First-principles data

Calculations on a neutral S monovacancy (next to 3 Pt) in monoclinic IrPt2S6 (space group C2/m) (pure-element reservoirs, 27-atom supercell) with rVV10 yield a formation enthalpy of 1.7 eV. Calculations on neutral antisite Hg on the Zn sublattice in rhombohedral CdHg2ZnTe4 (space group R3m) (pure-element reservoirs, 32-atom supercell) with GGA-PBEsol yield a formation enthalpy of 0.4 eV. Calculations on orthorhombic Hf2N2Se (space group Immm) with MS2 (remark: doubtful: it includes the strain energy of another functional's geometry) yield an E_form of -1.7 eV atom⁻¹. Calculations on the (10-11) surface of La2Al2Se (space group R-3m) (14.9 Å film) with HSE06 yield a workfunction of 2.7 eV. With r²SCAN, we obtain for monoclinic ScGa3Al3N7 (space group Cm) an a of 10.54 Å, a unit-cell parameter b of 3.174 Å and a unit cell dimension c of 9.549 Å. With r²SCAN, we obtain for the (110) surface of Al2GeSe (space group I-42d) (10.1 Å film) a theoretical energy gap of 0.8 eV. Calculations on a slab cut parallel to the (010) plane of TiNi5 (roughly 10 Å in thickness, outermost Ni sites occupied by Cu) with BEEF-vdW yield a workfunction of 4.8 eV. Calculations on monoclinic Pb7Se6Te(100) (space group C2/m) (13.6 Å thin film) with HSE06 yield an ionization potential of 4.8 eV.